Calculated properties

We ran r2SCAN+D3(BJ)-ATM on a neutral V_F center (5-fold site) in hexagonal Rb₂GeF₆ [P6₃mc, hexagonal] (36 atoms per supercell) and found that its net spin moment of the cell is 1 μB and its largest spin moment on one atom is 0.166 μB.
We ran r2SCAN+D3(BJ)-ATM on V₃Pd₅ [Cmmm, orthorhombic] and found that its density of states within about 0.4 eV of the Fermi level is 1.029 states/eV per atom.